1. CH2CHCHC adsorbed on the Ni(111) surface: rev-vdW-DF2 (remark: this method missed its lab check) formation energy (against CH4(g) and H2(g)) 3.77 eV
2. gas-phase reaction GeCl(NH2)3 → GeCl(NH2)2 + NH2: PBE0-D3(BJ) Ge-N distance to the leaving ligand in the reactant 1.811 Å, total Wiberg-Mayer bond order to the leaving ligand 0.90, relaxed force constant of the bond that breaks 344 N/m, Bader charge on the leaving ligand in the reactant -0.51 e, electronic dissociation energy to unrelaxed fragments 384 kJ/mol
3. the fcc Cu(111) / 12 Cl atoms per nm² / fcc Cu(111) junction, listed from the bottom up, close-packed rows parallel, the two leads aligned: GGA-PBEsol (remark: the same calculation in r2SCAN missed its lab check; an idealized interface; a small or negative work is unsure) work of separation (at the weakest cut) 0.03 J/m²
4. OH-terminated amorphous TiO2 (4.1 OH nm⁻²), reaction O-H* + Ru(tmm)(CO)3 → O-Ru(CO)3(tmm·H)* (Ru(tmm)(CO)3 = tricarbonyl(trimethylenemethane)ruthenium) at a full inhibitor layer of ethanol (bound by EtOH + OH* → C2H5O* + H2O; 4.1 per nm²), less one molecule per cell,, in-plane cell area 1.46 nm², pressure of the gas 10 Pa: transition-state theory on HSE06-D3(BJ)//r2SCAN+rVV10 (remark: not checked against measurements; one patch of a glass that a learned potential made; with estimated vibrations) Arrhenius activation energy of the reaction from the adsorbed state (250 °C) 1.49 eV, log10 of the rate constant of the reaction from the adsorbed state in s⁻¹ (250 °C) -1.8, log10 of the reverse rate constant in s⁻¹ (250 °C) 2.0, log10 of the forward rate per site in s⁻¹, ignoring the reverse reaction (250 °C) -9.1